Simulation summary

r²SCAN+rVV10 predicts that R-3m PtCoO2(01-12) on F-43m GaN(110) has a shortest distance across of 1.91 Å and an interface dipole of 0.323 eV. r²SCAN+rVV10 predicts that FeP2(010) covered by Nb3Sn(110) has a shortest distance across of 2.32 Å and an interface dipole of -1.49 eV. r²SCAN+rVV10 gives Ca4Sb2O(001) covered by ZrNi3(10-11) a shortest distance across of 2.49 Å and an interface dipole of 1.37 eV. r²SCAN+rVV10 predicts that cubic CdS(100) covered by Rh2P(100) has a shortest distance across of 2.28 Å and an interface dipole of 0.688 eV.